the gas-phase ligand exchange SnCl2 + In(CH3)3 → Sn(CH3)Cl + In(CH3)2Cl by collision-limit rate theory on ωB97M-V//ωB97X-D3(BJ) (remark: not checked against measurements; no saddle was found, and the real rate may be far lower) => upper bound on log10(reaction probability per collision) at 100 °C (high-pressure limit) -0.1, upper bound on log10(reaction probability per collision) at 200 °C (high-pressure limit) -0.1, upper bound on log10(reaction probability per collision) at 300 °C (high-pressure limit) -0.1, upper bound on log10(reaction probability per collision) at 400 °C (high-pressure limit) -0.1
vapor-phase conversion of Hf(CH3)I3 and Al(CH3)3 into Hf(CH3)2I2 and Al(CH3)2I by exchange of ligands by collision-limit rate theory on ωB97M-V//ωB97X-D3(BJ) (remark: not checked against measurements; no saddle was found, and the real rate may be far lower) => upper bound on log10(reaction probability per collision) at 100 °C (high-pressure limit) -1.6, upper bound on log10(reaction probability per collision) at 200 °C (high-pressure limit) -1.0, upper bound on log10(reaction probability per collision) at 300 °C (high-pressure limit) -0.7, upper bound on log10(reaction probability per collision) at 400 °C (high-pressure limit) -0.5
the gas-phase protolysis Ti(NH2)3Cl + NH3 → Ti(NH2)4 + HCl by collision-limit rate theory on ωB97M-V//ωB97X-D3(BJ) (remark: this method missed its lab check on rates; no saddle was found, and the real rate may be far lower) => upper bound on log10(reaction probability per collision) at 100 °C (high-pressure limit) -13.8, upper bound on log10(reaction probability per collision) at 200 °C (high-pressure limit) -10.8, upper bound on log10(reaction probability per collision) at 300 °C (high-pressure limit) -8.9, upper bound on log10(reaction probability per collision) at 400 °C (high-pressure limit) -7.5
gas-phase reaction Hf(NH2)2Cl2 + NH3 → Hf(NH2)3Cl + HCl by collision-limit rate theory on ωB97M-V//ωB97X-D3(BJ) (remark: this method missed its lab check on rates; no saddle was found, and the real rate may be far lower) => upper bound on log10(reaction probability per collision) at 100 °C (high-pressure limit) -13.3, upper bound on log10(reaction probability per collision) at 200 °C (high-pressure limit) -10.5, upper bound on log10(reaction probability per collision) at 300 °C (high-pressure limit) -8.7, upper bound on log10(reaction probability per collision) at 400 °C (high-pressure limit) -7.4